Simulation summary

formula, symmetry, system, functional, remark, result
intermetallic PtCu2Al, F-43m, "(110)-oriented surface, 8.4-Å-thick slab", DFT (r2SCAN), -, vacuum work function 4.89 eV
Cd2SeTe, Pmc21, "(010)-oriented surface, 7.7-Å-thick slab", hybrid DFT (HSE06), -, conduction band minimum below the vacuum level 3.98 eV
zirconium titanium germanide Zr5Ti5Ge6, Amm2, "substitutional Al impurity at the Ge site (site 1 of 4), 1-in-12 replacement", DFT (r2SCAN), -, mean density of states in a window of roughly ±0.4 eV centred on E_F 0.584 states/eV per atom
L12 Ni3Ge, Pm-3m, "substitutional Mn impurity at the Ge site, 1-in-8 replacement", hybrid DFT (HSE06), doubtful, substitution energy -1.31 eV